{"formula": "Ga6PNAs4", "sg": "Cm", "xc": "RPBE", "remark": "doubtful: it includes the strain energy of another functional's geometry", "Ga₃PAs₂–Ga₃NAs₂ mixing energy (Cm endmembers as reference) [meV per atom]": 16.16}